rev-vdW-DF2 predicts that substitutional lithium on the zinc site in cadmium mercury zinc sulfide CdHgZnS3 (space group P1) (1 in 4) has a lattice constant a of 4.089 Å, a lattice constant b of 6.592 Å, a lattice constant c of 10.05 Å, a mean distance from the doped site to its 4 nearest neighbours of 2.497 Å and a change in volume per atom of -0.696 %.
r2SCAN meta-GGA predicts that the rubidium sodium thorium oxide Rb2Na2ThO4 (space group C2/m) has a lattice constant a of 13.11 Å, a lattice constant b of 3.766 Å and a lattice constant c of 9.223 Å.
r2SCAN meta-GGA predicts that La4SbSe2S (space group Imma) has a lattice constant a of 8.714 Å, a lattice constant b of 8.762 Å, a lattice constant c of 12.36 Å, a density of 6.105 g/cm³, a mean distance to the nearest neighbour of 3.058 Å and a shortest distance between two atoms of 3.025 Å.
HSE06 hybrid DFT predicts that Ba7Sb4O (space group C2/m) has a lattice constant a of 18.20 Å, a lattice constant b of 5.762 Å, a lattice constant c of 12.52 Å, a density of 4.726 g/cm³, a mean distance to the nearest neighbour of 3.110 Å and a β of the conventional cell of 128.4 °.
r2SCAN meta-GGA gives the nickel silicide Ni7Si3 (space group C2/m) a lattice constant a of 12.27 Å, a lattice constant b of 3.641 Å, a lattice constant c of 4.883 Å, a density of 7.758 g/cm³, a mean distance to the nearest neighbour of 2.300 Å and a β of the conventional cell of 103.7 °.
r2SCAN meta-GGA gives substitutional lead on the gallium site in chromium gallium fluoride CrGaF4 (space group C2/c) (1 in 6) a lattice constant a of 12.53 Å, a lattice constant b of 4.916 Å, a lattice constant c of 5.471 Å, a mean distance from the doped site to its 4 nearest neighbours of 2.440 Å and a change in volume per atom of 0.692 %.
DFT (PBEsol) gives the tantalum niobium oxide TaNbO5 (space group Pm) a lattice constant a of 3.841 Å, a lattice constant b of 3.855 Å and a lattice constant c of 6.775 Å.
r2SCAN meta-GGA predicts that substitutional arsenic on the aluminum site in L21 TaCo2Al (1 in 8) has a lattice constant a of 5.927 Å, a mean distance from the doped site to its 8 nearest neighbours of 2.560 Å and a change in volume per atom of 0.293 %.
r2SCAN meta-GGA predicts that substitutional tin on the aluminum site (site 3 of 7) in Al7P2AsSb4 (space group R3m) (1 in 28) has a lattice constant a of 4.187 Å, a lattice constant c of 71.92 Å, a mean distance from the doped site to its 4 nearest neighbours of 2.791 Å and a change in volume per atom of 0.747 %.
HSE06+D3 gives NaTaBr6 (space group C2/m) a lattice constant a of 7.043 Å, a lattice constant b of 11.57 Å, a lattice constant c of 6.756 Å, a density of 4.343 g/cm³, a mean distance to the nearest neighbour of 2.559 Å and a β of the conventional cell of 108.3 °.
r2SCAN meta-GGA gives substitutional silicon on the carbon site in vanadium carbide V3C (space group Cmcm) (1 in 6) a lattice constant a of 3.026 Å, a lattice constant b of 8.537 Å, a lattice constant c of 6.919 Å, a mean distance from the doped site to its 9 nearest neighbours of 2.380 Å and a change in volume per atom of 4.196 %.
r2SCAN+D3(BJ) predicts that substitutional tellurium on the selenium site (site 2 of 3) in ZrPt2S3Se3 (space group P3m1) (1 in 12) has a lattice constant a of 3.669 Å, a lattice constant c of 16.70 Å, a mean distance from the doped site to its 3 nearest neighbours of 2.612 Å and a change in volume per atom of 1.344 %.
DFT (PBEsol) predicts that substitutional mercury on the aluminum site in iron aluminum germanide FeAlGe (space group P4/nmm) (1 in 8) has a lattice constant a of 3.919 Å, a lattice constant c of 5.553 Å, a mean distance from the doped site to its 10 nearest neighbours of 2.784 Å and a change in volume per atom of 1.750 %.
r2SCAN meta-GGA gives substitutional cesium on the potassium site (site 1 of 2) in potassium barium tin iodide K2BaSnI6 (space group R3) (1 in 6) a lattice constant a of 8.782 Å, a lattice constant c of 22.39 Å, a mean distance from the doped site to its 6 nearest neighbours of 3.880 Å and a change in volume per atom of 1.469 %.
DFT (PBEsol) gives Mn substituting for Ti in Ti2In (space group I4/mmm) (1 in 18) a lattice constant a of 3.298 Å, a lattice constant c of 9.753 Å, a mean distance from the doped site to its 14 nearest neighbours of 3.002 Å and a change in volume per atom of -1.309 %.
r2SCAN meta-GGA predicts that the Pd-Ni-Sn compound Pd3NiSn6 (space group P2_1/c) has a lattice constant a of 7.106 Å, a lattice constant b of 6.511 Å and a lattice constant c of 10.90 Å.